cubic Gd₂O₃, Liᵢ⁰, 40-atom simulation cell, Gd-rich chemical potentials | r²SCAN (remark: doubtful: it includes the strain energy of another functional's geometry) | formation energy: 1.28 eV
Sb₂Se₂Te, Sb_Se⁰ in a sheet, vs. pure elements, 35 atoms/cell | PBEsol | formation energy: 1.07 eV
CdZnS₂ [R3m], Vac_Zn⁰, vs. pure elements, 28 atoms/cell | PBEsol | formation energy: 4.03 eV
Li [Im-3m], neutral H interstitial, 54-atom cell, from the pure elements | r²SCAN | formation energy: -0.55 eV
PtAu [P4/mmm], Vac_Pt⁰, 32-atom simulation cell, Pt-rich chemical potentials | PBE (remark: doubtful: it includes the strain energy of another functional's geometry) | formation energy: 0.18 eV
SeS [P2], Vac_Se⁰ (next to 2 S), 24-atom simulation cell, Se-rich chemical potentials | PBE+D3(BJ) | formation energy: 1.03 eV
TiTaNi₄ [F4̄3m], Vac_Ti⁰, vs. pure elements, 24 atoms/cell | PBE | formation energy: 1.99 eV
ZrSSe [P3m1], Vac_S⁰, vs. pure elements, 27 atoms/cell | SevenNet-l3i5+D3(BJ) (machine-learned potential) | formation energy: 3.09 eV
NbW₃S₄Se₄ [P3m1], Vac_W⁰ (site 3 of 3), vs. pure elements, 36 atoms/cell | PET-MAD-S 1.6 (machine-learned potential) (remark: doubtful: it includes the strain energy of another functional's geometry) | formation energy: 4.56 eV
Al₃NO₃ [R3̄m], Nᵢ⁰, vs. pure elements, 28 atoms/cell | SevenNet-0+D3(BJ) (machine-learned potential) | formation energy: 4.05 eV
GaAl₂PAs₂ [P3m1], Vac_Al⁰ (next to 1 As and 3 P), vs. pure elements, 24 atoms/cell | PET-MAD-S 1.6 (machine-learned potential) | formation energy: 4.86 eV
Be2YNbSi2 [P-3m1], neutral Be-on-Si antisite, under +2% of biaxial strain in the (0001) plane (on the ordered crystal's own axes), 24-atom cell, from the pure elements | PET-OMat-S (machine-learned potential) | formation energy: 1.07 eV
trigonal Te [P3121], neutral O interstitial, 27-atom cell, from the pure elements | LAK (remark: doubtful: it includes the strain energy of another functional's geometry) | formation energy: -0.48 eV
MgCd3Zn2S6 [P1], neutral S-on-Cd antisite (site 3 of 3), 24-atom cell, from the pure elements | SevenNet-0 (machine-learned potential) | formation energy: 2.95 eV
TiIrO4 [Cmmm], neutral Ir vacancy, 24-atom cell, from the pure elements | SevenNet-0 (machine-learned potential) | formation energy: 3.03 eV
Cd₄SSeTe₂ [R3m], Vac_Se⁰, vs. pure elements, 32 atoms/cell | PBE | formation energy: 2.67 eV